| compound | case | method | remark | result |
|---|---|---|---|---|
| clean (10-10) facet of GaN | ordered monolayer of the carboxylic acid C7HF5O2 (R-COOH → RCOO* + H*, R = pentafluorophenyl, H* on a surface anion), surface density 4.06 molecules per nm², 2 in each cell | BEEF-vdW on rev-vdW-DF2 geometries | this kind of calculation missed its lab check; such changes were mostly too negative | work function change upon coating (vacuum level shift, no band bending) 0.57 eV |
| bare Co(0001) substrate | ordered monolayer of the alkyne C8H6 (R-C≡CH → RCC* + ½ H2, R = phenyl), surface density 3.81 molecules per nm², 2 in each cell | BEEF-vdW on rev-vdW-DF2 geometries | this kind of calculation missed its lab check; such changes were mostly too negative | overlayer-induced change in work function ΔW -0.96 eV |
| bare (001)-oriented monoclinic ZrO2 surface | ordered monolayer of the phosphonic acid C10H6F17O3P (R-PO(OH)2 → RPO3H* + H*, R = 1H,1H,2H,2H-perfluorodecyl, H* on a surface anion), surface density 2.48 molecules per nm², 2 in each cell | r²SCAN+rVV10 on rev-vdW-DF2 geometries | this kind of calculation missed its lab check; such changes were mostly too negative; the surface may rebuild to a lower form; protons moved, so the layer isn't quite the equation's product; includes a rearrangement of the surface | work function change upon coating (vacuum level shift, no band bending) -0.31 eV |
| bare Cu(110) substrate | ordered monolayer of the thiol C18H38S (R-SH → RS* + ½ H2, R = octadecyl), surface density 4.46 molecules per nm², 2 in each cell | optB88-vdW on rev-vdW-DF2 geometries | this kind of calculation missed its lab check; without the metal adatoms that real thiolates bind; such changes were mostly too negative; noisy by about 0.05 eV; a thicker slab binds a little more weakly | overlayer-induced change in work function ΔW -0.63 eV |